First-principles data

PdNiTe2Se2 (P2), 2 + 2 superlattice; GGA-PBEsol; density 7.707 g/cm3; average nearest-neighbor distance 2.480 angstrom; a-axis lattice constant 4.974 angstrom; b 7.526 angstrom; c lattice constant 6.659 angstrom; interaxial angle β in the conventional cell 91.48 degrees
ordered LaTeBr0.5Cl0.5 (No. 14), superlattice period 2 + 2; MACE-MPA-0 (machine-learned potential); atomic volume 29.7 Å³/atom